DFT results

[ωB97X-D3(BJ)] gaseous TaO(NH2)3⁻, doublet, anion of: triamidooxotantalum (remark: the ion is at best metastable): largest N–Ta–O bond angle = 116 degrees